First-principles data

| formula | method | shortest adatom–Ag bond length at the saddle point of the hop with the lowest activation energy [angstrom] | transition-state height above the clean surface's topmost atom, for the lowest-barrier hop [angstrom] | net atomic charge from Bader analysis at the saddle of the easiest hop [e] | unsigned Hirshfeld spin moment of the adatom in the transition state for the easiest hop [μB] |
|---|---|---|---|---|---|
| Ni_1 on Ag(110) | r2SCAN+rVV10 | 2.49 | 0.92 | 0.12 | 1.05 |